Computed values

Crystal	Space group	Functional	Remark	Magnetization M [μB per atom]	measured
ZrNbAs	P4/nmm	r²SCAN	-	0.00	-
europium orthosilicate (Eu<sub>2</sub>SiO<sub>4</sub>)	P2<sub>1</sub>	PBE	-	2.00	Eu2SiO4 (orthorhombic, Pnma): saturation moment per atom = 1.86 μB (single crystal, 0 K)
HfTa3Te6	Cm	r2SCAN+rVV10	the magnetic order is undecided	0.00	-
tetragonal Fe2B	I4/mcm	PBE	-	1.22	saturation moment per atom = 1.27 μB (CuAl2 type)
NiTeO<sub>3</sub>·H<sub>2</sub>O	Ama2	r2SCAN+U	-	0.00	-
CrNiRh	Cmmm	r²SCAN	-	0.00	-
rubidium manganese bromide (RbMnBr<sub>3</sub>)	Pm-3m	r2SCAN+U+rVV10	-	0.00	-
Tl<sub>3</sub>PS<sub>6</sub>	P1	r²SCAN	-	0.00	-
CsCrH<sub>3</sub>	P3<sub>1</sub>21	r²SCAN	-	0.80	-
Ba<sub>2</sub>CuO<sub>2</sub>Br	R-3m	r2SCAN+rVV10	-	0.00	-
RbScInSe3	C2/m	r²SCAN	-	0.00	-
LuAuAl<sub>2</sub>	Cmcm	r²SCAN	-	0.00	-
CsTlCdBr<sub>4</sub>	Ama2	PBE	-	0.00	-
CoFeCl4	Imma	r2SCAN+rVV10	the magnetic order is undecided	1.17	-
paraelectric hexagonal YGaO<sub>3</sub>	-	r²SCAN	-	0.00	-
CoSnF<sub>6</sub>	R-3	r2SCAN+U	-	0.00	-
SiAsH<sub>6</sub>I	Cm	r2SCAN+D4	-	0.00	-
Li<sub>2</sub>Mn<sub>3</sub>Sb<sub>2</sub>O<sub>12</sub>	R-3	r²SCAN	the magnetic order is undecided	0.47	-
BaPdP	P6<sub>3</sub>/mmc	r²SCAN	-	0.00	-
Na4Bi2O5	P-3m1	r²SCAN	-	0.00	-
Zr<sub>2</sub>AgIn	I4/mmm	optB86b-vdW	-	0.00	-
Li<sub>2</sub>BaMg<sub>2</sub>Te<sub>4</sub>	C2/m	HSEsol	-	0.00	-
La<sub>2</sub>OSeF<sub>2</sub>	R-3m	HSE06	-	0.00	-
HfNi<sub>4</sub>Au	F-43m	r²SCAN	-	0.00	-
CsMn<sub>2</sub>AsS	Cmmm	r2SCAN+rVV10	-	0.00	-
zirconium nitride bromide (ZrNBr)	P-3m1	r2SCAN+rVV10	-	0.00	-
FrBeHBr<sub>2</sub>	P2<sub>1</sub>2<sub>1</sub>2<sub>1</sub>	HSE06+D3	-	0.00	-
Ti<sub>2</sub>N<sub>2</sub>S	P6<sub>3</sub>/mmc	r²SCAN	-	0.00	-
NbV<sub>2</sub>O<sub>6</sub>	Pmn2<sub>1</sub>	PBE+U	-	0.33	-
ordered Cs<sub>1.5</sub>Rb<sub>0.5</sub>MoO<sub>4</sub>	P-3m1	HSE06	-	0.00	-
RbNaZrF<sub>6</sub>	Cmcm	r²SCAN	-	0.00	-
AcTiO<sub>3</sub>	Pm-3m	r²SCAN	-	0.00	-